We ran DFT-PBE on the point defect V_F^0 in matlockite (PbFCl) (P4/nmm) (24-atom supercell, elemental reference states) and found that its defect formation energy is 4.8 eV.
We ran DFT-PBE on the point defect In_Sn^0 in Nb6InSn (Pm-3) (32-atom supercell, elemental reference states) (remark: doubtful: it includes the strain energy of another functional's geometry) and found that its defect formation energy is 0.8 eV.
We ran SevenNet-0 (machine-learned potential) on the point defect V_Si^0 (next to 3 Ni and 4 Pt) in PtNiSi (P3m1) (24-atom supercell, elemental reference states) and found that its defect formation energy is 2.6 eV.
When the point defect V_Li^0 in Li2MgPb (Fm-3m) (32-atom supercell, elemental reference states) is calculated with PBEsol+D3(BJ) (remark: doubtful: it includes the strain energy of another functional's geometry), the defect formation energy is 1.0 eV.
When the point defect V_Si^0 (site 2 of 3) in Zn4Si3GeN8 (P1) (32-atom supercell, elemental reference states) is calculated with DFT (LDA) (remark: doubtful: it includes the strain energy of another functional's geometry), the defect formation energy is 12.1 eV.
When the point defect V_Hf^0 (next to 2 C and 4 N) in Hf4CN3 (I4/mmm) (32-atom supercell, elemental reference states) is calculated with PET-OMat-S (machine-learned potential), the defect formation energy is 3.6 eV.
We ran DFT-r2SCAN on a neutral Al vacancy in Y2ScAlO6 (R-3) (40-atom cell, from the pure elements) and found that its defect formation energy is 13.2 eV.
When the point defect Co_Sn^0 (6-fold site) in shandite-type Co3Sn2S2 (28-atom supercell, elemental reference states) is calculated with PET-OMat-S (machine-learned potential), the defect formation energy is 2.3 eV.
When a neutral Cd-on-Zn antisite (site 2 of 2) in Mg2CdZnO4 (Cm) (32-atom cell, from the pure elements) is calculated with PW91 (remark: doubtful: it includes the strain energy of another functional's geometry), the defect formation energy is 1.1 eV.
When the point defect V_Pt^0 in half-Heusler TiPtGe (F-43m) (24-atom supercell, elemental reference states) is calculated with DFT-PBE, the defect formation energy is 3.1 eV.
When a neutral Si-on-Co antisite (next to 7 Si and 1 V) in VCoNiSi3 (R3m) (36-atom cell, from the pure elements) is calculated with SevenNet-l3i5 (machine-learned potential), the defect formation energy is 2.5 eV.
When the point defect Cr_Cu^0 in copper chromium disulfide (R3m) (28-atom supercell, elemental reference states) is calculated with DFT (LDA) (remark: doubtful: it includes the strain energy of another functional's geometry), the defect formation energy is 0.7 eV.
We ran MACE-MPA-0+D3(BJ) (machine-learned potential) on the point defect Pd_i^0 in Sr2PdO3 (Immm) (30-atom supercell, elemental reference states) and found that its defect formation energy is 2.9 eV.
We ran PET-OMat-S (machine-learned potential) on the point defect Sb_Bi^0 (site 1 of 2) in a sheet of Bi2InSbTe6 (20-atom supercell, elemental reference states) and found that its defect formation energy is 0.2 eV.
We ran DFT-PBEsol on the point defect V_Sr^0 (next to 12 Sr) in BaSr4 (R-3m) (35-atom supercell, Sr-rich conditions) and found that its defect formation energy is 1.1 eV.
When the point defect Ru_Ir^0 in RuIr (R-3m) (32-atom supercell, Ru-rich conditions) is calculated with PET-OMat-S (machine-learned potential), the defect formation energy is 0.1 eV.